Computed values

crystal  space group  system  method  ΔE_sub [eV]
Cu2Al3  P-3m1  Cd substituting for Cu, 1 in 12  HSE06  2.01